Calculated properties

MACE-MPA-0 (machine-learned potential) run on C2InLu6Pb in P4/mmm, m/n superlattice, m = 1, n = 1 finished: mean atomic volume = 22.0 Å3/atom
GGA-PBEsol run on PbSSe in P2/m, m/n superlattice, m = 1, n = 1 finished: median optical transition energy = 2.583 eV
DFT-LDA run on AsGaSiTe, free-standing 2D crystal, two monolayers stacked with a 180° twist, tellurium above silicon finished: calculated minimum direct band gap = 0.755 eV
GGA-PBEsol run on InScTe2 in P-6m2, m/n superlattice, m = 2, n = 2 finished: mean atomic volume = 29.2 Å3/atom